DFT results

Formula & System & Method & Quadrupole coupling eQVzz/h of ¹⁷O [MHz] & Net spin on the atom (in its Voronoi cell) [electrons] \\
\hline
baddeleyite-type hafnium oxide & complex of a vacant O site and Lu replacing Hf, charge 0, spin 1/2, on the O site with 3 Hf at a mean 2.08 Å, about C1 symmetry, nucleus: O with 2 Hf at 2.02 to 2.04 Å and 1 Lu at 2.21 Å, 3.67 Å from the atom with the most spin & r2SCAN on HSE06 geometries & 1.20 & 0.032 \\
theta-alumina & complex of a vacant O site and Hf replacing Al, charge 0, spin 1/2, on the Al site with 6 O at a mean 1.93 Å and the O site with 3 Al at a mean 1.79 Å, about Cs symmetry, nucleus: O with 3 Al at 1.79 to 2.03 Å and 1 Hf at 2.15 Å, 2.15 Å from the atom with the most spin, mean of 2 alike & r2SCAN on HSE06 geometries & -1.28 & 0.029 \\